Simulation summary

1. reduced-density amorphous InGaZnO4 (ρ = 5.24 g cm⁻³), In atom (with a share of the trapped electrons; neighbours O at 2.20 and 2.57 Å; nearest metal In at 3.46 Å; 2.91 Å from the defect) at interstitial H (charge -1; as a hydroxyl; nearest metals Zn at 2.4 Å, Zn at 2.4 Å, Ga at 2.6 Å, In at 2.9 Å and In at 3.5 Å): HSE06 on r2SCAN geometries (remark: such values missed their lab check, which had only other elements; a learned potential made the glass; it may ionize in a larger cell; metals trap two of the electrons, and in HSE06 such forms are almost never as stable as charge +1) QCC C_Q for In-115 -365 MHz, EFG asymmetry parameter η 0.27